Calculated properties

ordered TlBr0.8I0.2 (110) (C2/m) (t_film = 8.9 Å) was studied in HSEsol, where its VBM depth below vacuum equals 6.00 eV.

A (010)-oriented film of Ba3 Bi4 In2 (roughly 7 angstroms thick, using the ordered phase's crystallographic axes, outermost indium atoms replaced by gallium) was studied in r²SCAN, where its VBM depth below vacuum equals 3.32 eV.

Within HLE17, the (010) surface of BeZnTe2 (Pna21) (12.4 Å film) is found to have a VBM depth below vacuum of 6.69 eV.

Within r2SCAN+rVV10, a two-dimensional (2D) nanosheet of Bi1 Ga1 Sb2 Te6 (P1) (1L) (remark: doubtful) is found to have a VBM depth below vacuum of 5.36 eV.

ordered Mg0.5Cd0.5Te (010) (Cm) (t_film = 4.6 Å) was studied in HSE, where its VBM depth below vacuum equals 6.19 eV.

Within r2SCAN+D4, ordered Sr0.8Ca0.2O (110) (I4/m) (t_film = 5.6 Å) is found to have a VBM depth below vacuum of 3.41 eV.

Al1 B1 Cu2 S4 (100) (I-4) (t_film = 7.6 Å) was studied in HSE, where its VBM depth below vacuum equals 6.17 eV.

Within HSEsol, a sheet of ZrP2O6F2 (P-3m1) (2 layers) is found to have a VBM depth below vacuum of 9.26 eV.

Within HSE, Cu1 S1 Te1 Y1 (010) (P2_1/c) (t_film = 11.0 Å) is found to have a VBM depth below vacuum of 5.62 eV.

Within r²SCAN, Sn_Zr⁰ in a sheet of S4 Sn1 Zr1 (36-atom simulation cell) is found to have a VBM depth below vacuum of 7.02 eV.

The (101) surface of Rb2ZrCl4Br2 (I4/m) (17.9 Å film) was studied in HSE12, where its VBM depth below vacuum equals 7.86 eV.

Within GGA-PBEsol, Al1 O2 Rb1 (110) (I-42d) (t_film = 4.0 Å) is found to have a VBM depth below vacuum of 4.54 eV.

A two-dimensional (2D) nanosheet of As1 Se2 (C2/m) (layer count 2) was studied in HSE12s, where its VBM depth below vacuum equals 5.42 eV.

Within SCAN+rVV10, Lu2 O5 Ti1 (001) (Cmcm) (t_film = 5.1 Å) is found to have a VBM depth below vacuum of 4.53 eV.

A two-dimensional (2D) nanosheet of Pb1 Sn1 Te2 (Amm2) (1L) was studied in LDA (remark: doubtful), where its VBM depth below vacuum equals 4.34 eV.

The (100) surface of YCuOSe (P4/nmm) (9.6 Å film) was studied in HSE, where its VBM depth below vacuum equals 4.16 eV.